First-principles data

Compound, Symmetry, Theory, Bulk modulus from hydrostatic compression [GPa]
Y7Cu16TaO32, C2, "r2SCAN+U, under hydrostatic pressure", 177